Computed values

Formula, Space group, Case, Method, Theoretical band gap [eV]
sulfuryl azide fluoride (N3SO2F), No. 9, at 1.5 GPa, rVV10, 4.12
Cs2H2FCl3, No. 42, -, DFT (LDA), 4.75
Hf3TaNi2, No. 42, -, PBEsol+DMFT, 0.00
lutetium orthoborate (LuBO3), No. 59, -, r²SCANh, 5.34
Zn3InAlSeS5, R3, -, MN15-L, 2.44
TiNiPt5, No. 123, -, DFT-HSE06, 0.00
Cs2Na2HgAs2, No. 166, -, DFT-HSE06, 1.25
LaAlSe2, No. 31, -, DFT-HSE06, 1.66
SrAl2Ge2O8, P-3, -, DFT-r2SCAN, 4.56
HgZnTe2, P-4m2, +3% biaxial strain in the (001) plane, SOGGA11-X, 2.38
HfZr4, I4/m, -, HSEsol, 0.00
alpha′-Ag3In, Pm-3m, +5.4% shear strain between [110] and [001], DFT-PBEsol, 0.00